{"compound": "Co3Cu7", "space_group": "Cm", "method": "SevenNet-l3i5 (machine-learned potential)", "remark": "without LO-TO splitting", "highest Γ-point phonon frequency [cm⁻¹]": 282}
{"compound": "Al₄Cu₂PtCo", "space_group": "P4mm, #99", "method": "SevenNet-0 (machine-learned potential)", "remark": "without LO-TO splitting", "highest Γ-point phonon frequency [cm⁻¹]": 344}